r2SCAN+rVV10 run on ScGaTe3 (space group Pnma) finished: incompressibility = 27 GPa
r2SCAN run on CuInTiS₃ (space group No. 11) finished: principal EFG component V_zz at the Cu site = 1.88 ×10²¹ V/m², copper electric field gradient (EFG) asymmetry parameter = 0.26, size of the Cu NMR quadrupolar coupling C_Q = 10.0 MHz, highest Cu NQR frequency = 5.06 MHz, principal EFG component V_zz at the In site = 3.43 ×10²¹ V/m², indium electric field gradient (EFG) asymmetry parameter = 0.63
r2SCAN+rVV10 run on ZnGe₂Br₆ (space group No. 15) finished: VB1–VB2 splitting = 0.10 eV
r2SCAN run on Ti₃Zn₄Ga₂ (space group No. 12) finished: computed energy band gap = 0.00 eV